HSE run on Cu4SnSb (space group R-3m) finished: cell volume per atom = 17.1 Å³/atom
r²SCAN run on ordered In0.5Ga0.5AsO4 (space group No. 2) finished: conduction-band effective mass = 0.25 m_0